Computed values

Crystal & Symmetry & Functional & Remark & Result \\
\hline
perovskite MnTiO$_{3}$ & - & r²SCAN+U & - & manganese electric field gradient (V$_{zz}$) -3.40 ×10²¹ V/m²; asymmetry parameter of the electric field gradient at Mn 0.31; magnitude of C$_{Q}$(Mn) 27.1 MHz; highest nuclear quadrupole resonance frequency of manganese 7.98 MHz; titanium electric field gradient (V$_{zz}$) 1.42 ×10²¹ V/m²; asymmetry parameter of the electric field gradient at Ti 0.05 \\
CaNiPN & P4/nmm & r2SCAN & - & density of states at the Fermi level 0.37 per eV per atom \\
SrLa$_{7}$Mn$_{8}$O$_{24}$ & Pm$\bar{3}$m & r²SCAN+U & - & calculated band gap of the insulating spin channel 3.82 eV \\
Tb(OH)$_{2}$Cl & P2$_{1}$/m & r2SCAN & - & C$_{44}$ 34.8 GPa; C$_{55}$ 11.8 GPa; C$_{66}$ 54.5 GPa; C$_{15}$ -15.4 GPa; C$_{25}$ 8.6 GPa; C$_{35}$ -9.2 GPa \\
Zr$_{2}$CoPd & C2/m & r2SCAN & - & magnetic moment 0.0 μ_B/atom \\
Ag$_{12}$ZnSn$_{3}$ & P4/mmm & r2SCAN & - & wavelength of the reflectance dip 480 nm; reflectance at the local minimum of the reflection spectrum 58 % \\
Ta$_{2}$NbP & Cmcm & r2SCAN & - & volume 16 A^3/atom \\
RhPd2In6 & P-3m1 & r2SCAN & - & plasma frequency ω$_{p}$ 7.21 eV; square root of the mean-square Fermi velocity 10.1 ×10⁵ m/s; resistivity–mean free path product (ρλ) 9.82 ×10⁻¹⁶ Ω m²; lowest plasma frequency ω$_{p}$ 6.94 eV; max. plasma freq. 7.35 eV; figure of merit ρλ along the optimal transport axis 9.48 ×10⁻¹⁶ Ω m² \\
LiAmSiO$_{4}$ & P2$_{1}$/c & r2SCAN & - & number of electrons in occupied 2p states per O atom 5.0; occupied O 2p band centre relative to the VBM -4.18 eV \\
Ta$_{3}$WMo & C2/m & r2SCAN & metallic, and in good metals electrons carry most of the heat & bulk modulus divided by modulus of rigidity 3.00; longitudinal wave velocity 4.60 km/s; shear sound velocity 2.21 km/s; v$_{m}$ 2.49 km/s; Debye temperature θ$_{D}$ 288 K; minimum lattice contribution to the thermal conductivity 0.76 W/(m·K) \\
Ba3Au2Zn2 & Immm & r2SCAN & - & calculated band gap with SOC 0.00 eV \\
Sc$_{8}$MnGa$_{2}$ & Immm & r2SCAN & - & maximum sphere-projected spin moment 3.99 Bohr magnetons \\